{"formula": "HfZrO4 (100)", "sg": "Pmmn", "case": "t_film = 7.1 Å", "xc": "r2SCAN", "valence band maximum below the vacuum level [eV]": 6.09}
{"formula": "TaNbWS6", "sg": "Cm", "case": "sheet, 2 layers", "xc": "PBE+D3(BJ)", "valence band maximum below the vacuum level [eV]": 5.81}
{"formula": "B2NP (11-20)", "sg": "P3m1", "case": "t_film = 7.2 Å", "xc": "PBE", "valence band maximum below the vacuum level [eV]": 4.88}
{"formula": "GeSe2 (010)", "sg": "Fdd2", "case": "t_film = 21.3 Å", "xc": "PBE0@PBE", "valence band maximum below the vacuum level [eV]": 6.74}
{"formula": "In4AlN2Sb3 (11-20)", "sg": "R3m", "case": "t_film = 8.3 Å", "xc": "r2SCAN+D3(BJ)-ATM", "valence band maximum below the vacuum level [eV]": 4.65}
{"formula": "vacancy-ordered double perovskite Cs2SnBr6 (111)", "sg": "Fm-3m", "case": "t_film = 6.2 Å", "xc": "PBE+D3", "valence band maximum below the vacuum level [eV]": 6.24}
{"formula": "MgIn2Se4", "sg": "R-3m", "case": "atomically thin sheet, layer number N = 1", "xc": "vdW-DF-cx", "valence band maximum below the vacuum level [eV]": 5.25}
{"formula": "Be3ZnS2Te2 (11-20)", "sg": "R3m", "case": "t_film = 9.6 Å", "xc": "PBE", "valence band maximum below the vacuum level [eV]": 5.39}
{"formula": "BiSbTe3", "sg": "R3m", "case": "atomically thin sheet, 2-layer", "xc": "HSE06", "remark": "doubtful", "valence band maximum below the vacuum level [eV]": 5.22}
{"formula": "MgGeAs2 (010)", "sg": "Pna21", "case": "t_film = 8.4 Å", "xc": "SCAN", "valence band maximum below the vacuum level [eV]": 5.45}
{"formula": "PtS2", "sg": "P-3m1", "case": "atomically thin sheet, 4-layer", "xc": "PBEsol", "valence band maximum below the vacuum level [eV]": 5.11}
{"formula": "wolframite-type InVO4", "sg": "P2/c", "case": "(010) surface, 5.7 Å film", "xc": "PBE", "valence band maximum below the vacuum level [eV]": 7.90}